DFT results

With r²SCAN, we obtain for a silicon-on-tantalum substitution in O0.7143Ta0.2857 glass (mean over sites, Fermi level at the valence band's top, against Si and bcc Ta) (remark: the same calculation in HSE06 failed its lab check; a learned potential made the glass) a formation energy for q = 0 of 3.32 eV, a formation energy for q = -1 of 3.84 eV, a formation energy for q = -2 of 7.65 eV and a formation energy for q = -3 of 11.65 eV.